Sc3Ir2Zn [P4/mmm] by LDA (VWN)+SOC => average DOS within approximately ±0.2 eV of the Fermi level 0.408 states/eV per atom
ordered HfTe<sub>1.25</sub>S<sub>0.75</sub> [Cm] by r2SCAN+rVV10 (remark: doubtful: it includes the strain energy of another functional's geometry) => E<sub>form</sub> -1.29 eV per atom
Si3Ge5 [P-43m] by GFN1-xTB (tight binding) (remark: without LO-TO splitting) => highest phonon wavenumber at q = 0 (without LO–TO splitting) 326 1/cm
Al<sub>3</sub>InO<sub>8</sub>Zn<sub>2</sub> [Cm] by DFT-PBEsol => E<sub>form</sub> -2.35 eV per atom
HfMo<sub>2</sub>O<sub>8</sub>Ti [P2/m] by DFT-r2SCAN => reflectance at 589 nm 8.753 %, refractive index at a wavelength of 589 nm 1.778, optical extinction coefficient at a wavelength of 589 nm 0.279, refractive index at a wavelength of 193 nm 1.953, optical extinction coefficient at a wavelength of 193 nm 0.739
Y3Ge7 [Cmmm] by DFT-PBEsol => average DOS within approximately ±0.2 eV of the Fermi level 0.368 states/eV per atom
BaSeF6 [C2] by DFT-PBEsol => E<sub>form</sub> -2.55 eV per atom
B-tantalum(V) oxide [C2/c], uniaxially strained by -4.5% along [100] by DFT-PBEsol => calculated bandgap energy 3.33 eV; vs experiment: unstrained Ta2O5 (phase not stated): band gap = 4.0 eV (approximate)